formula, space group, system, theory, remark, result
cassiterite (tin dioxide), -, "H substitutional on O, charge +1, no free-carrier scattering, 1e20 defects/cm³, averaged over directions", PBEsol (partly with r2SCAN force constants) + T-matrix and Boltzmann transport, "the same calculation in r2SCAN missed its lab check on dopants that give free carriers; rough, as a distortion around the defect is nearly unstable", phonon thermal conductivity at 300 K with the defect's mass mismatch but unchanged force constants 38.0 W/(m·K)
4H-silicon carbide, #186, "Nb substitutional on C, 4H polytype, quasi-cubic (k) C site, charge +1, Nb relaxed off the site, no free-carrier scattering, averaged over directions", PBEsol (partly with r2SCAN force constants) + T-matrix and Boltzmann transport, "the same calculation in r2SCAN missed its lab check on dopants that give free carriers; the defect's scattering is probably a little low; rough, as it's largely extrapolated to long waves; from a small supercell, whose images affect the defect strongly", lattice thermal conductivity at 300 K for a defect concentration of 1 × 10²¹ cm⁻³ 45.6 W/(m·K)
C, Fd-3m, "Ba on C's site, neutral", HSE06 (partly with r2SCAN force constants) + T-matrix and Boltzmann transport, "the same calculation in r2SCAN missed its lab check; from a small supercell, whose images affect the defect strongly", "κL at 300 K with 1 × 10¹⁷ defects/cm³ 2570 W/(m·K); lattice thermal conductivity κL (300 K, 1e18 defects/cm³) 2300 W/(m·K); kL (300 K, defect conc. 1e19 cm⁻³) 1380 W/(m·K); lattice thermal conductivity κL (300 K, 1e20 defects/cm³) 400 W/(m·K)"
ZnInGaO4, R3m, "Sn on Zn's site, ordered model, charge +2, no free-carrier scattering, 1e20 defects/cm³, averaged over directions", HSE06 (partly with r2SCAN force constants) + T-matrix and Boltzmann transport, "the same calculation in r2SCAN missed its lab check on dopants that give free carriers; the defect's scattering is probably a little low; the real, disordered material conducts heat much less well", lattice thermal conductivity κL at 300 K including only the force-constant perturbation of the defect 22.9 W/(m·K)
zinc-blende boron nitride, -, "Cu in an interstitial position, charge -1, no free-carrier scattering", HSE06 (partly with r2SCAN force constants) + T-matrix and Boltzmann transport, "the same calculation in r2SCAN missed its lab check on dopants that give free carriers; the defect's scattering is probably a little low; from a small supercell, whose images affect the defect strongly", "κL at 300 K with 1 × 10¹⁷ defects/cm³ 897 W/(m·K); lattice thermal conductivity κL (300 K, 1e18 defects/cm³) 843 W/(m·K); kL (300 K, defect conc. 1e19 cm⁻³) 617 W/(m·K); lattice thermal conductivity κL (300 K, 1e20 defects/cm³) 259 W/(m·K)"
zinc-blende aluminum arsenide, -, "Si substitutional on Al, charge +1, no free-carrier scattering, 1e20 defects/cm³", HSE06 (partly with r2SCAN force constants) + T-matrix and Boltzmann transport, the same calculation in r2SCAN missed its lab check on dopants that give free carriers; the defect's scattering is probably a little low, lattice thermal conductivity κL at 300 K including only the force-constant perturbation of the defect 74.3 W/(m·K)
α-Al2O3, R-3c, "N on O's site, charge -1, no free-carrier scattering, 1e20 defects/cm³", r2SCAN + T-matrix and Boltzmann transport, this method missed its lab check on dopants that give free carriers; the defect's scattering is probably a little low, 300 K lattice thermal conductivity k⊥c 37.5 W/(m·K); κph(300 K) along c 39.2 W/(m·K)
zinc-blende gallium arsenide, #216, "K substitutional on Ga, charge -2, K relaxed off the site, no free-carrier scattering, 1e20 defects/cm³", HSE06 (partly with r2SCAN force constants) + T-matrix and Boltzmann transport, "the same calculation in r2SCAN missed its lab check on dopants that give free carriers; the defect's scattering is probably a little low; from a small supercell, whose images affect the defect strongly; rough, as an atom is too loosely held to be harmonic", lattice thermal conductivity κL at 300 K including only the force-constant perturbation of the defect 16.7 W/(m·K)
zinc-blende GeSi, -, "In substitutional on Ge, ordered model, charge -1, no free-carrier scattering, 1e20 defects/cm³", PBEsol (partly with r2SCAN force constants) + T-matrix and Boltzmann transport, "the same calculation in r2SCAN missed its lab check on dopants that give free carriers; the real, disordered material conducts heat much less well", lattice thermal conductivity κL at 300 K for a boundary mean free path of 20 nm 7.66 W/(m·K); lattice thermal conductivity κL at 300 K for a boundary mean free path of 100 nm 16.0 W/(m·K); lattice thermal conductivity κL at 300 K for a boundary mean free path of 1000 nm 30.1 W/(m·K)
beta-silicon nitride, #176, "H in an interstitial position, charge -1, no free-carrier scattering, 1e20 defects/cm³, averaged over directions", PBEsol (partly with r2SCAN force constants) + T-matrix and Boltzmann transport, the same calculation in r2SCAN missed its lab check on dopants that give free carriers; the defect's scattering is probably a little low; this method makes the pure crystal's conductivity far too high, lattice thermal conductivity κL at 300 K for a boundary mean free path of 20 nm 19.3 W/(m·K); lattice thermal conductivity κL at 300 K for a boundary mean free path of 100 nm 41.5 W/(m·K); lattice thermal conductivity κL at 300 K for a boundary mean free path of 1000 nm 78.5 W/(m·K)
B4 zinc oxide, -, "Si substitutional on Zn, charge +2, no free-carrier scattering, 1e20 defects/cm³, averaged over directions", HSE06 (partly with r2SCAN force constants) + T-matrix and Boltzmann transport, the same calculation in r2SCAN missed its lab check on dopants that give free carriers, phonon thermal conductivity at 300 K with the defect's mass mismatch but unchanged force constants 50.3 W/(m·K)
w-aluminum nitride, -, "Si in an interstitial position, charge +2, no free-carrier scattering, 1e20 defects/cm³, averaged over directions", HSE06 (partly with r2SCAN force constants) + T-matrix and Boltzmann transport, "the same calculation in r2SCAN missed its lab check on dopants that give free carriers; the defect's scattering is probably a little low; rough, as a distortion around the defect is nearly unstable", lattice thermal conductivity κL at 300 K for a boundary mean free path of 20 nm 24.5 W/(m·K); lattice thermal conductivity κL at 300 K for a boundary mean free path of 100 nm 47.2 W/(m·K); lattice thermal conductivity κL at 300 K for a boundary mean free path of 1000 nm 76.7 W/(m·K)
cubic BAs, F-43m, "Mo on B's site, charge +1, 2 unpaired electrons, no free-carrier scattering, 1e20 defects/cm³", r2SCAN + T-matrix and Boltzmann transport, this method missed its lab check on dopants that give free carriers; leaves out scattering by the defect's spin or reorientation, phonon thermal conductivity at 300 K with the defect's mass mismatch but unchanged force constants 171 W/(m·K); lattice thermal conductivity κL at 300 K including only the force-constant perturbation of the defect 130 W/(m·K)
cubic MgO (magnesium oxide), #225, "Ga substitutional on Mg, charge +1, no free-carrier scattering", HSE06 (partly with r2SCAN force constants) + T-matrix and Boltzmann transport, the same calculation in r2SCAN missed its lab check on dopants that give free carriers; the defect's scattering is probably a little low, "κL at 300 K with 1 × 10¹⁷ defects/cm³ 54.8 W/(m·K); lattice thermal conductivity κL (300 K, 1e18 defects/cm³) 54.7 W/(m·K); kL (300 K, defect conc. 1e19 cm⁻³) 53.4 W/(m·K); lattice thermal conductivity κL (300 K, 1e20 defects/cm³) 45.0 W/(m·K); lattice thermal conductivity at 300 K for a defect concentration of 1 × 10²¹ cm⁻³ 25.3 W/(m·K)"
zinc-blende boron phosphide, #216, "C substitutional on P, charge -1, no free-carrier scattering, 1e20 defects/cm³", r2SCAN + T-matrix and Boltzmann transport, this method missed its lab check on dopants that give free carriers, lattice thermal conductivity κL at 300 K for a boundary mean free path of 20 nm 30.3 W/(m·K); lattice thermal conductivity κL at 300 K for a boundary mean free path of 100 nm 83.2 W/(m·K); lattice thermal conductivity κL at 300 K for a boundary mean free path of 1000 nm 202 W/(m·K)